| Formula | Case | Theory | Remark | Final-state (screening) part of the Al 2p3/2 shift (relative to the substrate's own line) [eV] |
|---|---|---|---|---|
| AlN(0001), with NH2 on three in four of the top Al atoms and NH3 on the rest | Al atom (bonded to 3 Cl, and to 3 N of the surface) of intact adsorbed AlCl3, coverage 1.00 per nm² | r2SCAN ΔSCF on r2SCAN+rVV10 geometries | its lab check passed, but had no case like this; the slab has an unscreened polarization field | 0.23 |